Simulation summary

We ran HSE06 on an O atom (bonded to 1 Si at 1.66 Å and 2 Hf at 2.17 to 2.48 Å; 1.0 Å into the amorphous HfO2 from the interface) in a stack of HfO2 on Si(001) (remark: one small model of the interface) and found that its ground-state O partial charge from intrinsic atomic orbitals is -0.88 e.